We ran r2SCAN meta-GGA on the zirconium chromium silicide ZrCrSi (Pnma, no. 62) and found that its charge-current spin polarization Pj (majority spin positive) is 0.0 %, its lowest plasma frequency ωp along any direction is 1.35 eV, its free-carrier plasma frequency along the direction where it is highest is 4.28 eV, its bulk resistivity times mean free path, ρ0λ is 20.4 10⁻¹⁶ Ω m², its (ρλ)_min (best transport axis) is 9.1 10⁻¹⁶ Ω m² and its ρ0λ along the worst transport axis is 59.1 10⁻¹⁶ Ω m².

We ran r2SCAN with spin-orbit coupling on the lutetium silver copper telluride Lu2AgCuTe4 (P-4, no. 81) and found that its r2SCAN+SOC band gap is 0.79 eV.

When shandite-type Pd3Pb2Se2 is calculated with r2SCAN meta-GGA, the density ρ is 9.73 g/cm³, the decomposition energy (negative if stable) is 6 meV atom⁻¹, the cohesive energy is 3.74 eV atom⁻¹ and the DOS(EF) is 0.38 per eV per atom. Measurements on Pd3Pb2Se2 (phase not stated) find a density of 9.89 g/cm³ (experimental density).

When Rb2PtCl4F2 (I4/mmm) is calculated with r2SCAN+rVV10 with independent particles and HSE06's gap, at long wavelengths, the IPA birefringence Δn(0) in the static limit is 0.187 and the independent-particle refractive index in the long-wavelength limit is 1.81.

When the calcium actinium antimonide CaAcSb (I4/mmm, no. 139) is calculated with DFT (PBEsol), the atomic volume is 33.1 Å³ per atom.

We ran DD-r2SCANH with spin-orbit coupling on Sn(NH3)2Br2 (Imm2, no. 44) and found that its DD-r2SCANH minimum direct gap minus fundamental gap is 0.00 eV.

We ran r2SCAN meta-GGA on the calcium nickel phosphide CaNi2P2 (I4/mmm, no. 139) and found that its solar absorptance αs (flat surface) is 50 %, its LSPR quality factor −ε′/ε″ (λ = 633 nm) is 0.00, its reflectivity R(λ = 633 nm) is 43 %, its ΔR between polarizations at 633 nm is 26 points, its plasma frequency anisotropy ωp,mid/ωp,max along the principal axes is 0.83 and its daylight transmittance at a film thickness of 10 nm is 40 %.

When fergusonite LuNbO4 (temperature: 300) is calculated with Boltzmann equation in PET-MAD, on a structure that the potential relaxed and DFT didn't, the fractional contribution of the wave-like channel to κph at T = 300 K from the BTE using a machine-learning potential (MLP) is 8 %, the four-phonon scattering fraction for heat-carrying phonons at 300 K (BTE, MLIP) is 5 % and the phonon mean free path at 50% cumulative lattice thermal conductivity at 300 K (BTE, machine-learning potential) is 21.5 nm.